Compound & Space group & Functional & Magnetization M [μ_B/atom] \\
\hline
tetragonal KSc₂OTe₂ & P4/mmm & PBEsol & 0.0 \\
monoclinic Ca₂Pt(OH)₂S₂ & C2/m & r2SCAN & 0.0 \\
tetragonal TaWPt₂ & P4/mmm & r2SCAN & 0.0 \\
orthorhombic Cu₉Sn₈ & Fmm2 & r2SCAN & 0.0 \\
LaPd2Sb2 & P4/nmm & r2SCAN & 0.0 \\
tetragonal Hg₃₂Be₆GeTcSe₄₀ & P4̄ & r²SCAN+rVV10 & 0.0 \\
Pt & - & LDA & 0.0 \\
rhombohedral HgCdTeSe & R3m & HSE06+D3 & 0.0 \\
PdPbSn & Cmce & r2SCAN & 0.0 \\
orthorhombic Ga₂AlN₃ & Cmc2₁ & r²SCAN+rVV10 & 0.0 \\
TaZnCN & P3m1 & r2SCAN & 0.0 \\
Ba3Zn2Sc2As2O5 & I4/mmm & HSE06 & 0.0 \\